Sn3SeS [Cmcm] / PBEsol (remark: without LO-TO splitting) / top optical phonon: 200 cm-1
Au1 Ir2 Y3 [P4/mmm] / MACE-MPA-0 (machine-learned potential) (remark: without LO-TO splitting) / top optical phonon: 178 cm-1
Li2PbGeS4 [I-42m] / HSE06 / energy of formation: -0.90 eV/atom
Mo1 S8 W1 Zn2 [P2] / optB88-vdW / volume: 20.9 Å³/atom
As2 La3 Sb1 [P-3m1] / r2SCAN / lowest optical phonon at the zone centre (negative if imaginary): 74.69 cm⁻¹
Au2 Sb1 Zn1 [R3m] / HISS+SOC / volume: 20.5 Å³/atom
B4 Ta1 Y1 [P6/mmm], on the lattice of YVB4 / r2SCAN / resistivity times mean free path, ρλ (along c): 29.79 10⁻¹⁶ Ω m²
Lu1 Nb1 O2 S2 [C2] / SevenNet-l3i5+D3(BJ) (machine-learned potential) / elastic Debye temperature: 320.1 K
Ba2NaO3 [Immm] / HSE06 / density of states within about 0.4 eV of the Fermi level: 0.839 states/eV per atom
Ga3 Mg1 Y4 [P4/mmm] / PBEsol (remark: without LO-TO splitting) / top optical phonon: 258 cm-1
Co1 Dy1 Si3 [I4mm] / LDA+U / net moment: 0.99 μB/atom
Fe1 Pt1 [P4/nmm] / PBEsol (remark: without LO-TO splitting) / top optical phonon: 294 cm-1